Computed values

At the PET-OMAD-S (machine-learned potential) level, tetragonal Nb$_2$CN in #123 shows a relative energy E$_{rel}$ (reference: P4/nmm ordering) of 5.089 meV atom⁻¹.

According to r²SCAN, L10 AuPd has a relative energy E$_{rel}$ (reference: P4/nmm ordering) of -37.22 meV atom⁻¹.